First-principles data

Sn4SSeTe2 (Pm) | r2SCAN+rVV10 | mean distance between the Sn site and its first-shell neighbors: 2.816 angstrom